DFT results

The reaction MoCl5 → MoCl4* + Cl* at a full inhibitor layer of 1,2-ethanedithiol (bound by ethanedithiol → C2H5S2* + ½ H2; 3.4 per nm²), less one molecule per cell, on bare (110) face of tungsten (supercell area of 1.48 nm²) was studied in r2SCAN+rVV10 (remark: not checked against measurements; other bonds change too; the inhibitors move aside, over an unknown barrier), where its energy of the adsorbed products relative to the separated reactants equals -5.95 eV.
The reaction MoO2(acac)2 → MoO2(acac)* + acac* (MoO2(acac)2 = bis(acetylacetonato)dioxomolybdenum) on hydroxylated m-ZrO₂(-111) slab carrying 4.5 bridging OH per nm² (supercell area of 1.33 nm²) was studied in r2SCAN+rVV10 (remark: not checked against measurements; other bonds change too), where its ΔE, separated reactants → adsorbed products, annealed surface equals -3.15 eV.